W_S in free-standing monolayer 2H-WS2 was studied in r2SCAN+rVV10, where its stable charge state at midgap Fermi level equals 0.00 e.